First-principles data

At the DFT-r2SCAN level, La<sub>2</sub>In<sub>3</sub>N<sub>5</sub> (space group Cm) shows a ΔE<sub>f</sub> of -0.57 eV/atom.
According to r²SCAN+rVV10, TaC2O6 (space group Pbam) has a theoretical smallest valence-to-conduction band separation at the same k-point of 3.41 eV.
At the DFT-r2SCAN level, ZnHfN2 (space group Pca21) shows a ΔE<sub>f</sub> of -1.16 eV/atom.
At the DFT-r2SCAN level, NdYSc2O6 (space group P42mc) shows a ρ<sub>calc</sub> of 5.49 g/cm³ and an E<sub>compound</sub> − E<sub>competing</sub> phases of 38 meV atom⁻¹.
At the r²SCAN+rVV10 level, AlSnTaO<sub>6</sub> (space group P2<sub>1</sub>) shows a theoretical band gap of 3.66 eV.
At the DFT-r2SCAN level, Zr3Ti2Mn3 (space group R3m) shows a maximum local magnetic moment of 3.25 μ_B, a magnetisation μ<sub>0M</sub> of 0.14 T and a magnitude of the spin polarization at the Fermi level of 48 %.
According to DFT-r2SCAN, PtAlNbO<sub>6</sub> (space group Pnc2) has a magnetic moment of 0.00 μ_B/atom.
According to DFT-r2SCAN, BaGa3SbO5 (space group P-1) has a cell volume per atom of 15.9 Å³/atom.
At the DFT-HSE06 level, Sn2VO4 (space group P42/mbc) shows a theoretical band gap of 1.45 eV.
According to DFT-r2SCAN, InAl<sub>3</sub>S<sub>6</sub> (space group P3<sub>1</sub>) has a ρ<sub>calc</sub> of 2.82 g/cm³, an E<sub>compound</sub> − E<sub>competing</sub> phases of 13 meV atom⁻¹ and a cohesive energy of the solid of 4.21 eV/atom.
According to DFT-r2SCAN, Rh<sub>7</sub>IrAl<sub>8</sub>(113) (space group P4/mmm) has a surface energy γ of 2.18 J/m2.
According to DFT-HSE06, Cs<sub>8</sub>CrO<sub>5</sub>(N<sub>3</sub>)<sub>3</sub>F (space group P1) has a theoretical band gap of 1.81 eV.
At the r²SCAN+U level, LiCu<sub>3</sub>O<sub>4</sub> (space group C2/m) shows a magnetic moment of 0.00 μ_B/atom.
According to DFT-r2SCAN, the (101) surface of Rb3LaF6 (space group P21/c) has a surface energy γ of 0.27 J/m2.
At the DFT-r2SCAN level, SnGe(100) (space group Pnnm) shows a surface energy γ of 0.86 J/m2.
At the DFT-r2SCAN level, the (11-20) surface of Pd15P2 (space group R-3) shows a surface energy γ of 1.51 J/m2.
At the DFT-r2SCAN level, LiAl(CO<sub>3</sub>)<sub>2</sub> (space group R-3) shows a ρ<sub>calc</sub> of 2.95 g/cm³, an E<sub>compound</sub> − E<sub>competing</sub> phases of -48 meV atom⁻¹ and a cohesive energy of the solid of 5.84 eV/atom.
At the DFT-r2SCAN level, the (10-13) surface of Cr2GaN (space group P63/mmc) shows a work function of 4.59 eV.
According to r²SCAN+rVV10, Th3IrH4O4 (space group P4/mmm) has a ρ<sub>calc</sub> of 11.10 g/cm³, an E<sub>compound</sub> − E<sub>competing</sub> phases of 29 meV atom⁻¹, a cohesive energy of the solid of 6.31 eV/atom and a D(E<sub>F</sub>) of 0.24 per eV per atom.
According to DFT-r2SCAN, FeNi<sub>2</sub>Ge<sub>3</sub> (space group Pnma) has a cell volume per atom of 13.4 Å³/atom.
At the DFT-r2SCAN level, Y<sub>2</sub>NbO<sub>5</sub> (space group P2<sub>1</sub>2<sub>1</sub>2<sub>1</sub>) (remark: the magnetic order is undecided) shows a magnetic moment of 0.12 μ_B/atom.
According to DFT-r2SCAN, Nb5Fe4Pd (space group C2/m) has a ρ<sub>calc</sub> of 8.71 g/cm³, an E<sub>compound</sub> − E<sub>competing</sub> phases of 62 meV atom⁻¹, a cohesive energy of the solid of 5.53 eV/atom and a D(E<sub>F</sub>) of 1.00 per eV per atom.
According to r²SCAN+rVV10, scandium oxybromide(0001) (space group R-3m) has a surface energy γ of 0.13 J/m2.
At the DFT-r2SCAN level, Sc<sub>2</sub>Hf<sub>2</sub>Fe<sub>5</sub>Co<sub>3</sub> (space group P-6m2) shows a ρ<sub>calc</sub> of 8.76 g/cm³, an E<sub>compound</sub> − E<sub>competing</sub> phases of 40 meV atom⁻¹, a cohesive energy of the solid of 5.10 eV/atom and a D(E<sub>F</sub>) of 0.72 per eV per atom.